gas-phase dissociation CuCl(C2Me2) → CuCl + MeC≡CMe, C2Me2: 2-butyne | B2GP-PLYP-D3(BJ)//ωB97X-D3(BJ) (remark: not checked against measurements) | bond dissociation energy at 0 K 1.88 eV
silicon, C_Si–As_Si pair, spin-polarized, total moment 1 μB at charge state 0 and 0 μB at charge state -1 | DD-r2SCAN (remark: the pair isn't bound at some charges) | mass-weighted displacement ΔQ between the charge states (0/-1) 1.06 amu^½ Å | largest displacement of an atom between the charge states (0/-1) 0.15 Å
one Kr atom on free-standing monolayer h-BN with a triangular nine-atom hole (six B and three N) whose 9 rim atoms each carry one H | rev-vdW-DF2 on r2SCAN+rVV10 geometries (remark: r2SCAN+rVV10 missed its lab check on the few such cases measured) | adsorption energy (in its physisorption well, negative if bound) -0.150 eV
bare Cu(111), reaction triazole → C2H2N3* + H* (by N-H scission; triazole = 1,2,4-triazole), 0.88 nm² cell, gas at 10 Pa | transition-state theory on rev-vdW-DF2//r2SCAN+rVV10 (remark: this method missed its lab check on sticking probabilities) | Arrhenius activation energy of the reaction from the adsorbed state (250 °C) 0.84 eV | log10 of the rate constant of the reaction from the adsorbed state in s⁻¹ (250 °C) 4.9 | log10 of the reverse rate constant in s⁻¹ (250 °C) 3.5 | log10 of the reaction probability per collision (250 °C) -5.3